First-principles data

Compound  Space group  Case  Method  Result  observed
2H-SiC  P6$_3$mc  (10$\bar{1}$0) surface plane, H-terminated 8.0 Å slab  HSE06@PBE  theoretical smallest direct gap 4.285 eV  bulk SiC (3C, F-43m): smallest direct gap = 6.0 eV (298 K)
rhombohedral MgZn$_3$Sn$_2$Si$_2$O$_{12}$  R3  -  PBEsol  theoretical bandgap energy 2.56 eV  -
trigonal HgZnS$_2$  P3m1  point defect v$_\text{Hg}^{×}$, 36-site supercell, all Δμ = 0 relative to the elemental phases  MACE-MPA-0+D3(BJ) (machine-learned potential)  defect formation energy 1.55 eV  -
monoclinic CaMgC$_4$  Cm  (010) surface plane, d$_{slab}$ = 5.5 Å  PBE  conduction band minimum below the vacuum level 3.41 eV  -
trigonal Ni$_2$AuInBi  P3m1  (11$\bar{2}$0) surface plane, d$_{slab}$ = 4.4 Å  PBEsol  mean nearest-neighbour distance 2.576 Å; distance between the top and bottom atomic planes of the slab 2.718 Å; minimum interatomic distance 2.550 Å  -
orthorhombic LaZn$_2$Pt$_3$  Cmmm  -  SevenNet-l3i5 (machine-learned potential)  B$_0$ 140 GPa  -
trigonal Cs$_4$Tl$_3$InI$_8$  P$\bar{3}$m1  -  PET-OMAD-S (machine-learned potential)  average volume per atom 47.2 A^3/atom  -
orthorhombic TiMoGe$_2$Si$_2$  F222  (110) surface plane, d$_{slab}$ = 4.2 Å  r2SCAN  work function φ 4.70 eV  -